Calculated properties

We ran Boltzmann equation in r2SCAN+rVV10 on AgMg2GaTe4 (space group I-42m, tetragonal) and found that its share of the lattice thermal conductivity that is tunnelling between modes at 300 K by the Boltzmann equation in r2SCAN is 2.88 %, its ratio of the lattice thermal conductivity in r2SCAN with dispersion forces at 300 K in the best direction to that in the worst is 1.04, its lattice thermal conductivity in r2SCAN with dispersion forces at 300 K in the worst direction is 2.49 W/(m K), its mean width of the phonons, as a share of their frequency, in r2SCAN with dispersion forces at 300 K is 1.5 % and its mean lattice thermal conductivity at 300 K by the Boltzmann equation in r2SCAN is 2.55 W/(m K). We ran Boltzmann equation in r2SCAN+rVV10 on BaSrZnP2 (space group Cmc2_1, orthorhombic) and found that its share of the lattice thermal conductivity that is tunnelling between modes at 300 K by the Boltzmann equation in r2SCAN is 8.65 %, its ratio of the best direction's lattice thermal conductivity to the worst's at 300 K by the Boltzmann equation in r2SCAN is 2.17, its lattice thermal conductivity in its worst direction at 300 K by the Boltzmann equation in r2SCAN is 1.09 W/(m K), its mean width of the phonons, as a share of their frequency, at 300 K by the Boltzmann equation in r2SCAN is 2.99 % and its mean lattice thermal conductivity at 300 K by the Boltzmann equation in r2SCAN is 1.64 W/(m K). We ran r²SCAN on Nb3C2 (space group R-3m, rhombohedral) and found that its shear modulus is 143 GPa and its Young's modulus is 360 GPa. When calcium magnesium silicide (space group Pnma, orthorhombic) is calculated with r²SCAN, the energy of formation is -0.50 eV per atom. We ran HSEsol on ordered Mg0.2Zn0.8Te (space group I-4, tetragonal) and found that its volume is 28.9 Å³ per atom. When PrNiIn4 (space group Cmcm, orthorhombic) is calculated with r²SCAN, the shear modulus is 36 GPa and the Young's modulus is 92 GPa. We ran HSE on Ca2BeN2 (space group P2_1/c, monoclinic) and found that its calculated band gap is 3.12 eV. We ran r²SCAN on Bi2MgO6 (space group P42/mnm) and found that its shear modulus is 70 GPa and its Young's modulus is 181 GPa. When Mn2TaSe6 (space group C2/m, monoclinic) (temperature: 300) is calculated with r²SCAN (remark: without scattering by electrons or spins; metallic, and in good metals electrons carry most of the heat; the lattice part leaves out scattering by electrons, so may be too high), the lattice thermal conductivity in its best direction at 300 K by the Boltzmann equation in r2SCAN is 3.15 W/(m K), the mean lattice thermal conductivity with one isotope of each element at 300 K by the Boltzmann equation in r2SCAN is 1.85 W/(m K), the lattice thermal conductivity along a at 300 K by the Boltzmann equation in r2SCAN is 1.10 W/(m K), the lattice thermal conductivity along b at 300 K by the Boltzmann equation in r2SCAN is 3.15 W/(m K) and the lattice thermal conductivity along c at 300 K by the Boltzmann equation in r2SCAN is 1.18 W/(m K). We ran r²SCAN on Sr3Ta2O8 (space group C2/c) and found that its shear modulus is 39 GPa and its Young's modulus is 103 GPa. We ran r2SCAN+rVV10 on HgInAsSe (space group R3m, rhombohedral) and found that its shear modulus is 21 GPa and its Young's modulus is 55 GPa. We ran r2SCAN+rVV10 on a (0001)-oriented Bi2Te2Se surface (space group R-3m, rhombohedral) and found that its surface energy is 0.15 J/m².